Computed values

rev-vdW-DF2 run on *SiHN(C(CH3)(NCH3))(CH3) → *Me-amd + *SiH over Ir(111), Me-amd: N,N'-dimethylacetamidinate (remark: not checked against measurements) finished: surface reaction energy ΔE, each adsorbate in its own cell = -0.28 eV